Q: What does r2SCAN+rVV10 give for C₁₅H₁₇CuN₅O in P2₁, No. 4?
A: The enthalpy of formation is -0.04 eV atom⁻¹.